First-principles data

## NiO2 [R-3m]
PBE+D3(BJ) results
mean atomic volume: 10.9 Å³ per atom

## Cd2HgZnSe4 [Cm]
DFT (r2SCAN) results
CBM effective mass: 0.08 m0

## ordered Si0.375Ge0.625 [Pm], ε_biax = +1% in the (010) plane
DFT (PBEsol) results
longest center-to-vertex distance in the Si coordination polyhedron: 2.447 Å
relative change in the (010) interplanar spacing: -0.461 %

## NiCuZn2 [Pmmm], ε_biax = +2.4% in the (010) plane
vdW-DF-cx results
N(E) within ~0.2 eV of EF: 0.392 states/eV per atom
average Fermi velocity: 6.848 10⁵ m/s
energy difference ΔE with respect to the unstrained lattice: -0.783 meV/atom
average in-plane stress (tensile positive): -0.440 GPa